DFT results

TaMnRuGa [F-43m]
functional: PET-OMat-S (machine-learned potential)
formation energy from the elements: -0.34 eV per atom